{"formula": "Ga2Al3P5", "sg": "I-4m2", "xc": "MS-B86bl", "theoretical largest energy gap near the Fermi level [eV]": 1.877, "theoretical HOMO-LUMO gap [eV]": 1.877}
{"formula": "strontium tungsten oxide", "sg": "P2/c, no. 13", "case": "(0 1 0) face, film thickness 17.3 Å", "xc": "HISS", "theoretical lowest direct band-gap energy E_dir [eV]": 5.746}
{"formula": "Ti3AlC", "sg": "C2/m", "case": "As substituting for Al, 1 in 7", "xc": "PBEsol", "average DOS within approximately ±0.4 eV of the Fermi level [states/eV per atom]": 0.747}
{"formula": "Hg4STe3", "sg": "P-4m2", "case": "Zn substituting for Hg (next to 4 Te), 1 in 16", "xc": "r2SCAN", "unit-cell parameter a [Å]": 4.553, "c [Å]": 12.61, "mean distance between the dopant and its 4 nearest neighbours [Å]": 2.666, "ΔV/V (per-atom volumes) [%]": -1.386}
{"formula": "Ba2IrO6", "sg": "Fm-3m, no. 225", "case": "neutral Ba_i, 72-atom host supercell, chemical potentials taken from the elemental phases", "xc": "PET-OMAD-S (machine-learned potential)", "defect formation enthalpy ΔHf [eV]": -3.95}
{"formula": "In3Te2", "sg": "R-3m", "case": "(11-20) surface, 4.3 Å film", "xc": "HSE06", "remark": "doubtful: it includes the strain energy of another functional's geometry", "surface energy σ [J/m2]": 0.22}
{"formula": "LaRhAl2", "sg": "Cmcm, no. 63", "xc": "MACE-MPA-0 (machine-learned potential)", "remark": "without LO-TO splitting", "top zone-centre optical mode [1/cm]": 302}
{"formula": "EuFe4Al8", "sg": "I4/mmm, no. 139", "xc": "PBEsol", "average DOS within approximately ±0.4 eV of the Fermi level [states/eV per atom]": 1.026, "spin polarisation in the vicinity of the Fermi level [%]": 22.55, "max. atomic spin moment ms [μ_B]": 6.529}
{"formula": "CuSbSnS4", "sg": "Imma, no. 74", "case": "Pb_Sn, substituted fraction x = 1/4", "xc": "HSE06", "average DOS within approximately ±0.4 eV of the Fermi level [states/eV per atom]": 0.249}
{"formula": "Ba3Ga2Ge2", "sg": "Immm, no. 71", "case": "(0 1 0) face, film thickness 10.0 Å", "xc": "r2SCAN", "vacuum work function [eV]": 2.87}
{"formula": "BaLa8Ir4", "sg": "C2/m, no. 12", "case": "(1 1 0) face, film thickness 12.3 Å", "xc": "vdW-DF2", "vacuum work function [eV]": 1.87}
{"formula": "CaAu6Ge2", "sg": "P4/mmm, no. 123", "case": "neutral v_Au (12-fold site), 36-atom host supercell, chemical potentials taken from the elemental phases", "xc": "LDA", "remark": "doubtful: it includes the strain energy of another functional's geometry", "defect formation enthalpy ΔHf [eV]": 1.00}
{"formula": "Ba2Bi2Se5", "sg": "P-3m1, no. 164", "case": "neutral v_Se (next to 3 Bi), 36-atom host supercell, chemical potentials taken from the elemental phases", "xc": "HSE06+D3(BJ)", "remark": "doubtful: it includes the strain energy of another functional's geometry", "defect formation enthalpy ΔHf [eV]": 2.30}
{"formula": "Ti2CoNi2Si4", "sg": "P3m1", "case": "(11-20) surface, 3.8 Å film", "xc": "HSE06", "theoretical E_gap [eV]": 0.00}
{"formula": "Si3GeSn2", "sg": "P3m1, no. 156", "case": "Pb_Si (site 5 of 6), substituted fraction x = 1/18", "xc": "r²SCAN+rVV10", "substitution energy E_sub [eV]": 0.87}
{"formula": "InGe6Te8", "sg": "R-3, no. 148", "xc": "HSE06", "average DOS within approximately ±0.4 eV of the Fermi level [states/eV per atom]": 0.295}
{"formula": "TiTaO4", "sg": "P2/c, no. 13", "case": "(0 0 1) face, film thickness 5.0 Å", "xc": "r²SCAN+rVV10", "max. atomic spin moment ms [μ_B]": 0.412}
{"formula": "BaCa2Au2", "sg": "Cmc21", "case": "neutral Ca-on-Ba antisite, 30-atom cell, from the pure elements", "xc": "WC", "remark": "doubtful: it includes the strain energy of another functional's geometry", "defect formation enthalpy ΔHf [eV]": 0.32}
{"formula": "Ba4SbTe2Cl", "sg": "I4/mmm, no. 139", "xc": "PBEsol", "hole effective mass (harmonic mean over directions) [m₀]": 0.308, "shear modulus (VRH average) [GPa]": 16.60, "Hill-averaged Young's modulus [GPa]": 41.80, "c11 [GPa]": 76.03, "c12 [GPa]": 8.04}
{"formula": "BaMgBi2", "sg": "P4/nmm, no. 129", "case": "(1 0 0) face, film thickness 9.3 Å", "xc": "PBEsol", "average nearest-neighbor distance ⟨dNN⟩ [Å]": 3.076, "vertical distance between the film's topmost and bottommost nuclei [Å]": 7.453, "closest atom–atom distance [Å]": 2.777}
{"formula": "GdCoB2", "sg": "Cc, no. 9", "xc": "PET-OMat-S (machine-learned potential)", "mean atomic volume [Å3/atom]": 13.8}
{"formula": "Cd7ZnSe5Te3", "sg": "P3m1, no. 156", "case": "neutral Te_Cd (site 7 of 7), supercell size: 48 atoms", "xc": "vdW-DF", "theoretical largest energy gap near the Fermi level [eV]": 0.254, "theoretical HOMO-LUMO gap [eV]": 0.254}
{"formula": "Ca2PdCu4Ge3", "sg": "P-4m2", "case": "neutral Ge interstitial, 30-atom cell", "xc": "mBEEF", "average DOS within approximately ±0.4 eV of the Fermi level [states/eV per atom]": 0.364}
{"formula": "Bi2Sb2S3Se3", "sg": "Pmc21", "xc": "r²SCAN+D3(BJ)+SOC", "electron effective mass [m₀]": 0.46}